Simulation summary

Calculations on SrNiPdSi (R3m) with PBEsol+DMFT yield a calculated band gap of 0.0 eV.
Calculations on CrAsS2 (C2/m) (on the lattice of CrSbS2) with HSE06 yield a calculated band gap of 0.0 eV.
With LDA+U, we obtain for cubic Cu4AgDy (F-43m, no. 216) (keeping the UAgCu4 lattice) a calculated band gap of 0.0 eV.
With r²SCAN, we obtain for PtRhCo8 (P4/m) (+1% biaxial strain in the (001) plane) a calculated band gap of 0.0 eV.
With r²SCAN, we obtain for hexagonal AgY2 (P-62m, no. 189) a calculated band gap of 0.0 eV.
With r²SCAN, we obtain for tetragonal NiTa5 (P4/mmm, no. 123) a calculated band gap of 0.0 eV.
Calculations on tetragonal Ni6SiGe (P4/mmm, no. 123) with vdW-DF yield a calculated band gap of 0.0 eV.
With TASK, we obtain for hexagonal Ga3FeSc3Ge2 (P-62m, no. 189) (+2% (10-10) biaxial strain) a calculated band gap of 0.0 eV.